First-principles data

Ni3V2O8 (Cmce), Fe substituting for Ni (site 2 of 2), 1 in 6 | HSE12 | calculated E$_{LUMO}$ − E$_{HOMO}$: 2.778 eV | M$_{tot}$ per cell: 14 Bohr magnetons | maximum local spin moment: 3.572 Bohr magnetons
RbC$_{3}$O$_{3}$ (No. 12), neutral native C interstitial, 28-atom cell | MN12-SX | calculated E$_{LUMO}$ − E$_{HOMO}$: 0.917 eV
chalcopyrite ZnSnAs$_{2}$ (No. 122), substitutional Cu impurity at the Zn site, 1 in 8 | rev-vdW-DF2 | calculated E$_{LUMO}$ − E$_{HOMO}$: 0.000 eV
TaAs$_{2}$ (No. 12), neutral interstitial P atom, 36-atom cell | hybrid DFT (HSE06) | calculated E$_{LUMO}$ − E$_{HOMO}$: 0.000 eV
In$_{4}$TeSe$_{2}$S (No. 6), neutral In-on-Te antisite (site 1 of 2), 32-atom cell | r2SCAN+D3(BJ)-ATM | calculated E$_{LUMO}$ − E$_{HOMO}$: 0.000 eV
baddeleyite-type TaNO, substitutional Co impurity at the Ta site, 1 in 8 | DSH | calculated E$_{LUMO}$ − E$_{HOMO}$: 1.524 eV
Ge2Sb4SeTe7 (Pm), neutral Te vacancy (site 6 of 7), 28-atom cell | rev-vdW-DF2 | calculated E$_{LUMO}$ − E$_{HOMO}$: 0.000 eV
In5N2P3 (Cm) | hybrid DFT (HSE06) | calculated E$_{LUMO}$ − E$_{HOMO}$: 0.000 eV
Cd$_{3}$Ga$_{2}$HfO$_{8}$ (No. 1), substitutional Ag impurity at the Cd site (site 3 of 3), 1 in 6 | hybrid DFT (HSE06) | calculated E$_{LUMO}$ − E$_{HOMO}$: 1.382 eV | M$_{tot}$ per cell: 1 Bohr magnetons | maximum local spin moment: 0.425 Bohr magnetons
CdHg3Se3Te (R3m), Zn substituting for Hg, 1 in 12 | r2SCAN+D4 | calculated E$_{LUMO}$ − E$_{HOMO}$: 0.000 eV
SC16 GaAs, substitutional Be impurity at the Ga site, 1 in 32 | GAM | calculated E$_{LUMO}$ − E$_{HOMO}$: 0.000 eV
Ge2Sb4Se3Te5 (R3m), Sn substituting for Sb (site 1 of 4), 25% Sn | optB88-vdW | calculated E$_{LUMO}$ − E$_{HOMO}$: 0.000 eV
BaAg$_{2}$GeSeTe$_{3}$ (No. 1) | hybrid DFT (HSE06) | calculated E$_{LUMO}$ − E$_{HOMO}$: 0.691 eV
MgV2P2O10 (C2/m) | hybrid DFT (HSE06) | calculated E$_{LUMO}$ − E$_{HOMO}$: 3.598 eV | maximum local spin moment: 0.796 Bohr magnetons
In$_{2}$AlBSb$_{4}$ (No. 25) | mBEEF | calculated E$_{LUMO}$ − E$_{HOMO}$: 0.000 eV
SnGeBi$_{2}$Te$_{5}$ (No. 160), substitutional Cl impurity at the Te site (next to 6 Bi), 1 in 20 | SCAN | calculated E$_{LUMO}$ − E$_{HOMO}$: 0.000 eV